compound, symmetry, method, remark, excess enthalpy over a mechanical mixture of Cmmm Ca3SeC3 and Cmmm Ca3SeSi3 [meV/atom]
Ca3SeSiC2, No. 65, TM, doubtful: the cell and its end members may not have kept one structure, 316.1